Computed values

crystal & symmetry & system & theory & remark & result \\
\hline
Ti2CrIr2NiAl2 & P-4m2 & - & r2SCAN meta-GGA & doubtful & longitudinal wave speed c_L in a polycrystal 5.602 km s⁻¹; v_t (polycrystal) 2.901 km s⁻¹; elastic Debye temperature θ_D 403.7 K \\
La₂ScTe & R-3m, No. 166 & - & SevenNet-l3i5 (machine-learned potential) & - & V/N 35 Å³ per atom \\
Hf6NO & R-3 & at 6 GPa & r2SCAN meta-GGA & - & a 5.495 Å; cell length c 15.28 Å; ρ_calc 13.73 g/cm3; mean distance to the closest neighbouring atom 2.205 Å; shortest O–neighbor distance in the first coordination shell 2.231 Å; distance from O to its farthest first-shell neighbor 2.231 Å \\
Ti₄Co₃Ni & Amm2, No. 38 & - & HSE06 hybrid DFT & - & calculated bandgap energy 0.0 eV \\